* reaction Ru(CH2CHCHCH2)(PhEt)* → Ru(PhEt)* + CH2CHCHCH2* on Ru(0001) precovered with 5.0 O per nm², 1.59 nm² cell, PhEt: ethylbenzene: r²SCAN+rVV10//rev-vdW-DF2 (remark: the same calculation in rev-vdW-DF2 missed its lab check on clean surfaces' barriers; the barrier may be far too high, as the path may not begin at the reactant's lowest pose; DFT didn't follow the whole path) TS energy vs. gas-phase reactant -1.85 eV, TS energy shift, covered minus clean surface, gas-referenced 1.60 eV